First-principles data

rev-vdW-DF2 run on α-cristobalite SiO2(101) surface with 4.9 single silanol groups per nm², band of the antisymmetric C-H stretch of CH3 bonded to Si (6 modes per cell) at the reacting site before the step O-SiMe3* + GaMe3 → O-GaMe2* + SiMe4 (earlier: SiMe3(NMe2) binds at O-H and loses NMe2 as HNMe2), 1.6 nm² cell finished: average length of the stretching bonds = 1.103 Å
PBEsol run on hydroxylated m-HfO2(001) with 7.6 bridging OH/nm², band of the skeletal bend at Si bonded to three C and O (mixed with the rock of CH3 bonded to Si; one mode per cell) at the reacting site after the step O-H* + SiMe3(NMe2) → O-SiMe3* + HNMe2, 1.1 nm² cell (remark: such values missed their lab check in r2SCAN+rVV10; the product may have lower forms; less sure, as it couples to atoms that were held) finished: band position (harmonic approximation) = 299 cm-1
r2SCAN on r2SCAN+rVV10 geometries run on Ru(0001) with 1 ML of H in fcc sites, Ta atom (in C16H40N4Ta, which has no bond to the surface; bonded to 4 N) of reacted Ta(NtBu)(NEt2)3 (turned into C16H40N4Ta (with H from the slab, with no bond to the surface)), coverage 0.63 per nm² (remark: other products may be lower; a charge-transfer final state, so the main line may lie higher) finished: Bader charge of Ta with the core hole (hole charge included) = 2.02 e, change in adsorbate Bader electron population from the ground state to the core-hole state (overestimates electron transfer) = 0.73
PBEsol ΔSCF on HSE06 geometries run on Si3N4 on Si(111), Si atom (bonded to 3 N at 1.76 to 1.87 Å and 1 Si at 2.50 Å; 2.1 Å from the defect's centre; 1.1 Å into the amorphous Si3N4 from the interface) at an N vacancy (charge -1; 1.2 Å into the amorphous Si3N4 from the interface) in a stack (remark: atoms' shifts narrowly missed their lab check; one small model of the interface; the frozen core made Si's shifts 12% too large in test molecules; includes this model's interface dipole) finished: Si 2p XPS chemical shift from the mean binding energy inside the defect-free silicon = 0.57 eV, initial-state contribution to the Si 2p core-level shift relative to the mean line position inside the defect-free Si = 0.26 eV, final-state contribution to the Si 2p core-level shift relative to the mean line inside defect-free Si = 0.31 eV
LAK on r2SCAN geometries run on amorphous phase of In-Ga-Zn-O with 2:3:1 cation stoichiometry, Ga atom (bonded to 4 O; 3.23 Å from the defect) at an O vacancy (charge +2; the missing O was bonded to 2 Ga and 1 Zn; nearest metals Ga at 2.0 Å, Zn at 2.1 Å, Zn at 2.7 Å, Ga at 3.2 Å and Ga at 3.2 Å) (remark: such values missed their lab check; a learned potential made the glass; includes a lasting rearrangement of the glass) finished: gallium-71 quadrupolar coupling C_Q = 20.6 MHz
HISS run on diamond cubic Si (Fd-3m, no. 227), substitutional gold atom complexed with the vanadium interstitial, net spin 2 μB at charge +2 and 1 μB at charge +1 (remark: may be a broken-symmetry spin state; such barriers missed their lab check, and real ones can be far lower) finished: classical barrier to hole trapping by the defect in charge state +1, from configuration-coordinate curves = 0.01 eV, activation barrier for capture of a hole at charge +1, Marcus model = 0.01 eV
HSE06 run on C-on-Ga substitution close to the Al2O3/In0.5Ga0.5As(001) interface, In0.5Ga0.5As cation-terminated, 2.9 Å into the In0.5Ga0.5As from interface 1, the upper cation-terminated (001) face of In0.5Ga0.5As against Al2O3 (remark: one site in one model; one charge is only metastable; includes a wider rearrangement of the stack; the defect moves or rebonds away from this site; this method missed its lab check) finished: thermodynamic charge transition level ε(+2/+1) referenced to the In0.5Ga0.5As valence band maximum = -0.27 eV, thermodynamic charge transition level ε(+1/0) referenced to the In0.5Ga0.5As valence band maximum = 0.91 eV, thermodynamic charge transition level ε(+1/-1) referenced to the In0.5Ga0.5As valence band maximum = 0.90 eV, thermodynamic charge transition level ε(0/-1) referenced to the In0.5Ga0.5As valence band maximum = 0.89 eV
RPBE on r2SCAN geometries run on TiC (Fm-3m), Fe migration by the vacancy mechanism, on Ti's site, paired with a vacancy of Ti finished: magnetic moment of Fe at the transition state = 1.45 μB
rev-vdW-DF2 run on reaction Ni(tmeda)Cl2* → Ni(CH3N(CH3)CH2CHN(CH3)CH3)Cl2* + H* on Al/Ni-terminated NiAl(110) precovered with 11.0 H per nm², 1.64 nm² cell, tmeda: tetramethylethylenediamine (remark: the surface itself rearranges) finished: transition-state C–H bond length for the bond being broken = 1.93 Å, magnitude of the imaginary frequency at the transition state in the rigid-slab approximation = 778 cm-1, q_Bader(ads) at the TS = -0.84 e, ΔE_ZPE‡ for the forward reaction = -0.24 eV
r2SCAN+rVV10 run on ferroelectric t-BaTiO3(001) (P4mm) between (001)-oriented platinum plates with no voltage across them, 17 cation planes thick, ending in TiO2, fcc Pt strained to fit the film, abrupt single-domain model, with Nb in place of all the outermost cations at its top interface, polarized toward the top interface, planes counted from the interface that the polarization points away from (remark: not checked against measurements) finished: layer-projected DOS at the Fermi energy, cation layer 13 = 0.00032 per eV per cation, layer-projected DOS at the Fermi energy, cation layer 14 = 1.7e-05 per eV per cation, layer-projected DOS at the Fermi energy, cation layer 15 = 0.0048 per eV per cation, layer-projected DOS at the Fermi energy, cation layer 16 = 0.0010 per eV per cation, layer-projected DOS at the Fermi energy, cation layer 17 = 0.091 per eV per cation
ωB97M-V//r2SCAN+rVV10 run on Cl2 adsorbed on bare rutile SnO2(110), coverage 0.78 per nm², reacted: split into Cl (on O) and Cl (on Sn), 1 Cl-Cl bond opened (remark: not checked against measurements; depends on the slab's thickness; other products may be lower) finished: E_ads for reactive adsorption from the gas phase (negative if exothermic) = -1.51 eV
ωB97M-V//r2SCAN+rVV10 run on amorphous Ta2O5 with 4.7 OH per nm², reaction O-Hf(C5H5)(NMe2)2* + H2O → O-Hf(C5H5)(NMe2)(OH)* + HNMe2 (co-reactant's ligand exchange; following O-H* + HfCp(NMe2)3 → O-Hf(C5H5)(NMe2)2* + HNMe2; the grafted Hf is bonded to one O of the surface), 1.27 nm² cell (remark: r2SCAN+rVV10 missed its lab check on barriers; a higher saddle may lie on the way; a lower path may exist; one patch of a glass that a learned potential made; other bonds change too; the barrier may be largely the molecule's release from another site; the starting surface has a lower form) finished: Ea,rev (from adsorbed products) = 1.18 eV
TASK run on interstitial O near the interface of Al2O3 on GaN(0001), 2.9 Å into the amorphous Al2O3 from interface 2, the N face, (000-1), of GaN against Al2O3, bonded to 2 Al + 1 O at charge 0, bonded to 4 Al at charge -2 (remark: one site in one model; its depth differs with its charge; the same calculation in HSE06 missed its lab check) finished: effective correlation energy U for defect charge q = -1 = 0.18 eV
r2SCAN+rVV10 run on p(2×1)-O/W(110) (0.5 ML, threefold hollow), Mo atom (in F5Mo; bonded to 5 F, and to O of the surface) of reacted MoF6 (split into F5Mo (on O and W) and F (on W)), coverage 0.88 per nm² (remark: other products may be lower) finished: shortest Mo–F bond length = 1.82 Å, longest Mo–F bond = 2.04 Å, Mo–O bond length to the surface = 1.92 Å, Δz above the uppermost heavy atom of the adsorbate-free surface = 2.0 Å
r2SCAN+rVV10 run on Si/C co-substituted B1-Al0.75Sc0.25N (Si on 8.33% of cation sites, C on 8.33% of anion sites), stress-free, one quasi-random Al32Sc12Si4C4N44 cell (remark: not checked against measurements) finished: a = 4.185 Å
rev-vdW-DF2 run on HCHO* → HCO* + H* on Ir(111) with 2.5 Me-amd per nm², 1.61 nm² cell, Me-amd: N,N'-dimethylacetamidinate (remark: this method missed its lab check on clean surfaces' barriers) finished: activation barrier relative to the adsorbed reactant = 0.12 eV, reverse activation energy relative to the separately adsorbed products = 0.69 eV